Computed values

Cl diffusion along the Σ13 (431)[-111] symmetric tilt grain boundary in fcc Cu was studied in RPBE (remark: the same calculation in r2SCAN missed its lab check), where its energy of substitutional Cl relative to the lowest-energy Cl configuration there equals 0.05 eV, its excess energy of the Cl_Cu–V_Cu defect complex over the most favorable Cl state there equals 0.00 eV and its Cl interstitial(cy) energy relative to the Cl ground-state configuration there equals 0.17 eV. Cl diffusion in bulk Ir was studied in rev-vdW-DF2 (remark: the same calculation in r2SCAN missed its lab check), where its energy of substitutional Cl relative to the lowest-energy Cl configuration there equals 0.00 eV and its excess energy of the Cl_Ir–V_Ir defect complex over the most favorable Cl state there equals 0.11 eV.